Calculated properties

We ran r2SCAN meta-GGA on a complex of a molybdenum dopant on a nickel site and a nickel monovacancy (Mo_Ni–V_Ni) in orthorhombic NiSi (Pnma, No. 62) (at the energy minimum of the migration path) (remark: a rival form or path lies close; not checked against measurements) and found that its minimum principal component of the elastic dipole tensor (positive = expansive) is -2.3 eV, its middle principal value of the elastic dipole tensor Pij (positive = expands the crystal) is 1.6 eV and its largest principal value of the elastic dipole tensor (positive for lattice expansion) is 9.2 eV. We ran DFT (PBEsol) on a chromium dopant on a titanium site (Cr_Ti) in C54 TiSi₂ (Fddd, No. 70) (remark: not checked against measurements) and found that its minimum principal component of the elastic dipole tensor (positive = expansive) is -7.5 eV, its middle principal value of the elastic dipole tensor Pij (positive = expands the crystal) is -6.9 eV and its largest principal value of the elastic dipole tensor (positive for lattice expansion) is -6.2 eV.